First-principles data

Compound  System  Theory  Remark  ¹⁷O Fermi contact term [MHz]  ¹⁷O dipolar hyperfine coupling T (A∥ = a_iso + 2T) [MHz]  C_Q(¹⁷O) [MHz]  N↑ − N↓ in the atom's Voronoi cell [electrons]
baddeleyite-type hafnia  (In_{Hf}–V_{O}) defect complex, charge 0, spin 1/2, on the O site with 3 Hf at a mean 2.08 Å, about C1 symmetry, nucleus: O with 3 Hf at 2.14 to 2.21 Å and 1 In at 2.19 Å, 2.19 Å from the atom with the most spin  PBEsol on HSE06 geometries  this charge is never the stable one  -33.9  -5.78  -1.54  0.044